Computed values

We ran transition-state theory on optB88-vdW//r²SCAN+rVV10 (no better than guessing on published processes) on the initial uptake of (ethylcyclopentadienyl)(pyrrolyl)ruthenium with no inhibitor on bare Ru(0001) versus amorphous Al2O3 with 7.2 OH per nm² (precursor at 10 Pa) (remark: r2SCAN+rVV10 missed its lab check on sticking probabilities; first steps on ideal surfaces, not a film's selectivity; one patch of a glass that a learned potential made; the slab has a lower form; this approach missed its lab check on selectivity; uptake on Al2O3 is rough; uptake on Ru(0001) may be too high) and found that its base-10 logarithm of the uptake rate on Ru(0001) relative to Al2O3 at 150 °C is 0.0 and its base-10 logarithm of the uptake rate on Ru(0001) relative to Al2O3 at 250 °C is 0.0.